HSE06 run on a regular C-C bond with added 2 H near the interface of SiO2 on the polar faces of 4H-SiC (model 4), 1.1 Å into the 4H-SiC from interface 1, the Si face, (0001), of 4H-SiC against SiO2 (remark: one site in one model; the passivant doesn't stay bonded at the defect; its depth differs with its charge; not checked against measurements) finished: binding energy (positive if bound) relative to 2 free H atoms (Fermi level at the VBM of 4H-SiC) = 5.67 eV
RPBE run on a single Ti adatom on Au(111) under 3% of biaxial compression (remark: not checked against measurements; the search for paths was incomplete; a lower site may have been missed; the adatom is metastable, as it's lower once it enters or rearranges the surface) finished: hopping diffusion barrier in the easiest direction = 0.077 eV, barrier for exchange with a surface atom = 0.180 eV
DD-RSH-CAM run on rhombohedral LaAlO3 (#167), Au_i center (remark: the guest may have taken a host atom's site) finished: distance from the Au atom to its nearest neighbour, Al (charge -1) = 2.33 Å
r2SCAN on HSE06 geometries run on α-Al2O3 (#167), (C_O–Zn_Al) defect complex, charge +2, spin 1/2, about C1 symmetry, nucleus: O with 4 Al at 1.83 to 1.98 Å, 2.53 Å from the atom with the most spin (remark: in a test radical the isotropic part was over 25% off the all-electron value) finished: isotropic ¹⁷O hyperfine coupling a = -15.5 MHz, axial ¹⁷O hyperfine coupling b (A∥ = a + 2b) = -6.87 MHz
HSE06 ΔSCF on r2SCAN+rVV10 geometries run on hydroxylated monoclinic HfO2(-111), with 2.3 terminal OH and 2.3 bridging OH per nm², C atom (bonded to 3 H and C; one of 3 alike) of intact adsorbed dicobalt hexacarbonyl tert-butylacetylene, coverage 0.76 per nm² (remark: its lab check passed, but had no case like this; less sure, as electrons probably drifted into a level that the hole pulls down) finished: core-level C 1s binding energy (from the vacuum level of the adsorbate-free surface, calibrated to one measured line) = 290.40 eV
rev-vdW-DF2 run on amorphous InGaZnO4 surface with 6.9 OH groups per nm², band of the rock of CH3 bonded to C (the highest in wavenumber of 3 such; one mode per cell) at the reacting site after the step O-AlMe(OiPr)* + H2O → O-Al(OH)(OiPr)* + CH4 (earlier: AlMe2(OiPr) monomer binds at O-H and loses Me as CH4), 1.2 nm² surface cell (remark: such values missed their lab check in r2SCAN+rVV10; one small patch, and a learned potential made the glass; the product may have lower forms) finished: harmonic wavenumber = 1162 cm-1
HSE06//r2SCAN+rVV10 run on GaN (10-10) slab with every top Ga bonded to one OH and every top N to one H, plus 8.1 adsorbed HCl per nm², removal of one surface atom as GaCl3(g), 0.99 nm² supercell (remark: not checked against measurements; a rebuilt layer, which a real surface needn't reach; an upper bound) finished: removal energy (at the easiest site found, with any ligands taken from the surface) = 0.99 eV
r2SCAN+rVV10 run on a-SiO2 with a free-OH surface coverage of 1.4 groups/nm², etch step (*O)2Si(OH)2 + H2O(g) → (*O)Si(OH)3 + *OH (H2O breaking the Si-O back bond, with a neighbouring group of the surface as the proton's relay; once the site has reacted with 1 H2O), Si site with initial Si-O bond lengths of 1.61, 1.63, 1.63 and 1.64 Å, cleavage of the 1.63 Å bond, 1.45 nm² surface cell (remark: one patch of a glass that a learned potential made; one site of one small amorphous model; other bonds change too; the surface is metastable, as it has a lower form) finished: change in the cell's outward dipole (with the products adsorbed, from the surface before the step) = -0.20 e Å
PBEsol ΔSCF on r2SCAN geometries run on zinc-blende CdTe (F-43m), F on Te's site next to a vacancy of Cd, charge -1, atom: Cd with 1 F at 2.21 Å and 3 Te at 2.82 to 2.88 Å, 2.2 Å from the defect (remark: such values missed their lab check, which had only other elements) finished: core-level Cd 3d binding-energy shift (relative to the perfect crystal) = -0.18 eV
r2SCAN+rVV10//rev-vdW-DF2 run on CH3CH2OH adsorbate on Rh(111) precovered with ethylcyclopentadienyl at an areal density of 1.9 nm⁻², supercell area of 1.57 nm² (remark: the same calculation in rev-vdW-DF2 missed its lab check on clean surfaces; the slab's lower magnetic state isn't used) finished: adsorption energy (negative if bound) = -0.63 eV
r2SCAN+rVV10 run on a free-standing (001) film of 6 cation layers cut from polar orthorhombic (Pca21) ZrO2, polar axis c, 1×2 cell, with 2 × (OH⁻ added on the positive face and H⁺ added on the negative face), doped with 1 Al for Zr and 1 F for O per 53 Å² cell, dopants in the outermost cation layer at the polarization's negative face (remark: not checked against measurements; sensitive to the arrangement of H) finished: change on doping in the vacuum-level step (polarization's positive face minus polarization's negative face) = -1.02 eV
RPBE//r2SCAN+rVV10 run on hydroxylated monoclinic ZrO2(-111), with 4.5 bridging OH per nm², reaction O-H* + Sn(NMe2)4 → O-Sn(NMe2)3* + HNMe2 (first ligand exchange), 1.33 nm² cell (remark: r2SCAN+rVV10 missed its lab check on barriers; the path ends above the lowest product, and the step's own rise may be far lower) finished: overall barrier (largest rise from any state to a later one, desorption included) = 1.24 eV
r2SCAN+rVV10 run on m-Hf0.5Zr0.5O2 (-111) slab in vacuum (P21/c, 6 cation layers), Hf and Zr in alternate planes, 2×1 cell, bare, doped with 2 La for Hf and 1 O vacancy per 88 Å² cell, dopants in the outermost cation layer (remark: not checked against measurements) finished: solution energy (taking up hexagonal La2O3 and giving off monoclinic HfO2) = -0.704 eV per La, change on doping in the vacuum-level step (face near the dopants minus far face) = -0.82 eV
HSE06 ΔSCF on r2SCAN geometries run on a-InGaO (In:Ga = 3:1), nearest metal to an H on metal at interstitial H (charge -1) (remark: not checked against measurements; a learned potential made the glass; some sites may ionize in a larger cell; some sites aren't minima in HSE06; some sites include a lasting rearrangement of the glass; most sites probably have a lower form) finished: scatter (1σ) of the core-level In 3d binding-energy shift (over 26 sites where that is In) = 0.26 eV
r2SCAN ΔSCF on r2SCAN+rVV10 geometries run on clean (101) face of TiO2 in the anatase structure, C atom (bonded to 3 H and C; one of 4 alike) of intact adsorbed SiH3(NiPr2), 0.86 nm⁻² coverage (remark: its lab check passed, but had no case like this) finished: core-level C 1s binding energy (from the vacuum level of the adsorbate-free surface, calibrated to one measured line) = 290.11 eV
r2SCAN + Kubo-Greenwood on PBEsol geometries run on YAl intermetallic (#63), randomly distributed Y vacancies, concentration 12% on the yttrium sublattice, 6.2 per 100 sites overall, frozen ions, orientationally averaged (remark: even the perfect host changes shape in PBEsol, so it may not keep this structure; the lattice partly rebuilt itself on relaxing; a cell changed shape, which a film might not allow) finished: residual resistivity = 169 μΩ cm, residual resistivity per defect concentration = 27 μΩ cm per % of sites
optB88-vdW on rev-vdW-DF2 geometries run on pristine (0001) facet of Co, ordered monolayer of the carboxylic acid C12H25NO2 (R-COOH → RCOO* + ½ H2, R = 11-aminoundecyl) (remark: this kind of calculation missed its lab check) finished: packing density with the lowest energy per molecule (out of 3.81, 4.76 and 5.44) = 4.76 molecules/nm²
RPBE//rev-vdW-DF2 run on Ni(iPr-amd)2 adsorbed on Ni/Si-terminated NiSi(111) precovered with 3.9 Cl per nm², 1.54 nm² cell, iPr-amd: N,N'-diisopropylacetamidinate (remark: the same calculation in rev-vdW-DF2 missed its lab check on clean surfaces; the surface itself rearranges; the layer rearranges into a higher form than its reference, and a lower one may exist; an adsorbed state may be short-lived; the search may have missed a lower arrangement of the layer; it binds differently on the clean surface) finished: change in adsorption energy from the clean surface (positive if weaker) = 2.02 eV
G0W0@ωB97X-D3(BJ)//ωB97X-D3(BJ) run on gaseous HfCp(NH2)3, name: triamido(cyclopentadienyl)hafnium (remark: not checked against measurements) finished: binding energy of occupied level 1 (counted from the highest, with levels of like energy grouped) = 8.7 eV, binding energy of occupied level 2 (counted from the highest, with levels of like energy grouped) = 9.1 eV, binding energy of occupied level 3 (counted from the highest, with levels of like energy grouped) = 9.3 eV, binding energy of occupied level 4 (counted from the highest, with levels of like energy grouped) = 9.6 eV, binding energy of occupied level 5 (counted from the highest, with levels of like energy grouped) = 12.1 eV, binding energy of occupied level 6 (counted from the highest, with levels of like energy grouped) = 12.3 eV
RPBE + harmonic transition-state theory on rescaled r2SCAN geometries and vibrations run on NbSi2 (niobium silicide) (#180), P_i diffusion, via kick-out of Si by P, along the fastest direction [001], p(P2) = 1 bar, assuming a dilute solution and no compound formation (remark: not checked against measurements; one saddle of the network is mostly a move of host atoms, with an assumed prefactor) finished: log10 of the permeability in atoms/(m s) (100 °C) = -24.2, log10 of the permeability in atoms/(m s) (400 °C) = -5.9, log10 of the permeability in atoms/(m s) (800 °C) = 2.7
r2SCAN run on La,Ta-codoped polar orthorhombic ZrO2 (Pca2₁) with 6.25% La and 6.25% Ta on the cation sites, Zr28La2Ta2O64 SQS (one configuration), (001) film strained biaxially by +2%, collective polarization reversal, o-t-o path (remark: not checked against measurements; the tetragonal structure is distorted) finished: energy of the reversed state relative to the start, with the dopants left in place = -7.7 meV per formula unit, spontaneous polarization (half the charge switched along c) = 37.0 μC/cm²
HSE06 run on zinc-blende GaP (F-43m), Cd on Ga's site next to Zn on Ga's site, in its lowest form at each charge (remark: the pair may not be bound; not checked against measurements) finished: relaxation volume (charge -2, Fermi level at the valence band top) = 9.1 Å³, relaxation volume (charge -2, Fermi level at the conduction band bottom) = 15.6 Å³, slope of the formation energy with tensile biaxial strain in the (001) plane (charge -2, Fermi level at the valence band top, minimum over orientations) = -60 meV/%, slope of the formation energy with tensile biaxial strain in the (001) plane (charge -2, Fermi level at the valence band top, maximum over orientations) = -52 meV/%, slope of the formation energy with tensile strain under uniaxial stress along [110] (charge -2, Fermi level at the valence band top, minimum over orientations) = -29 meV/%, slope of the formation energy with tensile strain under uniaxial stress along [110] (charge -2, Fermi level at the valence band top, maximum over orientations) = -25 meV/%
HISS run on H interstitial (H_i) near the interface, m-ZrO2(001) on a-SiO2, distance to interface 1 = 1.5 Å, in a-SiO2, CN(O) = 1 at q = +1, CN(Si) = 1 at q = -1 (remark: one site in one model; includes a wider rearrangement of the stack; the H stays a proton, with its electrons on the stack's own atoms; not converged with the cell's size; its depth differs with its charge; the same calculation in HSE06 missed its lab check) finished: effective correlation energy U (charge 0) = -2.04 eV
transition-state theory on r2SCAN+rVV10 run on a single Ta adatom on Cu(111) under 3% of biaxial compression (remark: not checked against measurements; only a scale, as the barrier is under 3 kT) finished: rate per path of hopping in the easiest direction (25 °C) = 3.6e+11 s⁻¹, rate per path of hopping in the easiest direction (100 °C) = 4.8e+11 s⁻¹, rate per path of hopping in the easiest direction (250 °C) = 6.5e+11 s⁻¹, rate per path of hopping in the easiest direction (400 °C) = 7.7e+11 s⁻¹